Computed values

1. Ga₂PAs (space group P3m1, No. 156), neutral Ga vacancy (site 5 of 6), 36-atom simulation cell, with respect to the elemental phases: DFT (PBEsol) energy of formation 4.16 eV
2. GaAl₂N₃ (space group P3m1, No. 156), neutral Ga-on-Al antisite defect (site 1 of 2), 24-atom simulation cell, with respect to the elemental phases: DFT (PBEsol) energy of formation 1.75 eV
3. HfZr₃Ti₂N₆ (space group P-3m1, No. 164), neutral Ti vacancy, 48-atom simulation cell, with respect to the elemental phases: SevenNet-0 (machine-learned potential) energy of formation 3.57 eV
4. Ge, neutral monovacancy, 32-atom simulation cell, with respect to the elemental phases: DFT (PBE) energy of formation 2.59 eV [experimental value: Ge (Fd-3m): vacancy formation energy 1.999 eV]
5. TlGaGe₂Te₂ (space group R3m, No. 160), neutral Ga vacancy, 24-atom simulation cell, with respect to the elemental phases: DFT (LDA) energy of formation 1.93 eV
6. chalcopyrite MgSiAs₂, neutral Si-on-Mg antisite defect, 32-atom simulation cell, with respect to the elemental phases: LAK (remark: doubtful: it includes the strain energy of another functional's geometry) energy of formation 3.33 eV
7. HfZrS2Se2 (space group Pm), neutral S-on-Se antisite (next to 2 Hf and 1 Zr), 24-atom cell, from the pure elements: PBE+D3(BJ) energy of formation -0.52 eV
8. α-MoSi₂, neutral Si vacancy, in the molybdenum-rich limit, using a cell of 27 atoms: DFT (PBEsol) energy of formation 2.48 eV
9. BeBr₂ (space group P3₁21, No. 152), neutral Br vacancy, in the beryllium-rich limit, using a cell of 27 atoms: DFT (LDA) (remark: doubtful: it includes the strain energy of another functional's geometry) energy of formation 2.89 eV
10. Zn₄SSeTe₂ (space group Amm2, No. 38), neutral Te vacancy, 32-atom simulation cell, with respect to the elemental phases: DFT (PBE) energy of formation 2.86 eV
11. Mo₂SSe₃ (space group P-1, No. 2), neutral native Mo interstitial, 24-atom simulation cell, with respect to the elemental phases: optB88-vdW (remark: doubtful: it includes the strain energy of another functional's geometry) energy of formation 5.18 eV
12. GaAlB₄N₆ (space group P3m1, No. 156), neutral Al-on-Ga antisite defect, 48-atom simulation cell, with respect to the elemental phases: DFT (r2SCAN) (remark: doubtful: it includes the strain energy of another functional's geometry) energy of formation -2.32 eV
13. TiPtSe4 (space group P-3m1), neutral Ti vacancy, 24-atom cell, from the pure elements: SCAN (remark: doubtful: it includes the strain energy of another functional's geometry) energy of formation 5.62 eV
14. BaSnF₄ (space group P4/nmm, No. 129), neutral Sn vacancy, 24-atom simulation cell, with respect to the elemental phases: r2SCAN+D3(BJ) energy of formation 2.19 eV
15. cubic Laves phase YRh₂, neutral Y vacancy, in the rhodium-rich limit, using a cell of 24 atoms: PET-OMat-S (machine-learned potential) energy of formation 0.62 eV
16. half-Heusler ZrCoSb (space group F-43m, No. 216), neutral H interstitial, 24-atom simulation cell, with respect to the elemental phases: DFT (PBE) (remark: doubtful: it includes the strain energy of another functional's geometry) energy of formation 1.27 eV
17. CoNiSi₄ (space group R-3m, No. 166), neutral Ni vacancy, 24-atom simulation cell, with respect to the elemental phases: DFT (LDA) (remark: doubtful: it includes the strain energy of another functional's geometry) energy of formation 2.88 eV
18. Sc2InN3 (space group C2/m), neutral Sc-on-In antisite, 24-atom cell, from the pure elements: DFT (LDA) (remark: doubtful: it includes the strain energy of another functional's geometry) energy of formation -4.84 eV
19. BiSbSeTe₂ (space group P1, No. 1), neutral Sb-on-Bi antisite defect (next to 2 Se and 4 Te), 30-atom simulation cell, with respect to the elemental phases: DFT (PBE) (remark: doubtful: it includes the strain energy of another functional's geometry) energy of formation 0.25 eV
20. GaAl4P5 (space group Imm2), neutral P vacancy (next to 3 Al and 1 Ga), 30-atom cell, from the pure elements: DFT (r2SCAN) energy of formation 4.48 eV
21. MnSiO₄ (space group Cmmm, No. 65), neutral Si vacancy, 36-atom simulation cell, with respect to the elemental phases: DFT (r2SCAN) (remark: doubtful: it includes the strain energy of another functional's geometry) energy of formation 14.09 eV
22. GeSi3 (space group Pmma), neutral Ge vacancy, 32-atom cell, Si-rich: PET-OMAD-S (machine-learned potential) energy of formation 3.21 eV
23. GeGa₂Te₄, neutral Te vacancy (next to 6 Ga) in a sheet, 28-atom simulation cell, with respect to the elemental phases: DFT (PBEsol) energy of formation 0.97 eV
24. Ga₂PSb (space group P3m1, No. 156), neutral Sb-on-P antisite defect, 36-atom simulation cell, with respect to the elemental phases: SevenNet-0 (machine-learned potential) energy of formation 0.51 eV
25. C14 ZrAl₂ (space group P6₃/mmc, No. 194), neutral Al vacancy (site 1 of 2), in the aluminum-rich limit, using a cell of 36 atoms: DFT (PBEsol) (remark: doubtful: the reference from which the result counts may be unsound) energy of formation 2.07 eV
26. LiBeAs (space group P4/nmm, No. 129), neutral H interstitial, 48-atom simulation cell, with respect to the elemental phases: MACE-MPA-0+D3(BJ) (machine-learned potential) energy of formation 1.19 eV
27. trigonal Te, neutral O interstitial, 27-atom simulation cell, with respect to the elemental phases: r2SCAN+rVV10 (remark: doubtful: it includes the strain energy of another functional's geometry) energy of formation -0.59 eV
28. ScVSi₂ (space group Pmn2₁, No. 31), neutral vanadium-on-Si antisite defect (next to 4 Sc, 2 Si and 3 V), 32-atom simulation cell, with respect to the elemental phases: DFT (PBE) energy of formation 1.97 eV
29. RbMg₂AsSe (space group I-4m2, No. 119), neutral As vacancy, -1% biaxial strain in the (001) plane of the ordered structure, 25-atom supercell, referenced to the pure elements: DFT (PBEsol) energy of formation 2.57 eV
30. HfZrO₄ (space group P-4m2, No. 115), neutral Zr vacancy, 24-atom simulation cell, with respect to the elemental phases: MACE-MPA-0 (machine-learned potential) energy of formation 15.64 eV
31. Si₂GeSn (space group P3m1, No. 156), neutral Si vacancy (next to 1 Si and 3 Sn), 36-atom simulation cell, with respect to the elemental phases: PET-OMat-S (machine-learned potential) energy of formation 1.51 eV
32. HfTi₂N₃ (space group P-3m1, No. 164), neutral B interstitial, 24-atom simulation cell, with respect to the elemental phases: DFT (LDA) (remark: doubtful: it includes the strain energy of another functional's geometry) energy of formation 4.25 eV